Crystal  Space group  System  Method  Remark  Result
monoclinic Fe2MgO3  No. 12  4.5 GPa  AM05  not the ground state  DOS within ~0.4 eV of EF 0.718 states/eV per atom; maximum atom-resolved spin moment 3.342 μ_B
cubic ScLa3O  No. 221  -  r2SCAN  -  DOS within ~0.4 eV of EF 0.945 states/eV per atom